Calculated properties

Compound; Symmetry; Case; Method; Result
Ca12H4Si3O16; P-4, #81; -; DFT-r2SCAN; total magnetic moment per atom 0.00 μB/atom
Ti2AlO; P63/mmc, #194; non-spin-polarized; DFT-r2SCAN; volume 12.8 Å³/atom
Sr3AsN; Pnma, #62; -; DFT-r2SCAN; "elastic shear modulus 33 GPa; modulus of elasticity 82 GPa"
Ba2BiTaO6; R-3; (11-20) surface; DFT-r2SCAN; ionisation energy 5.63 eV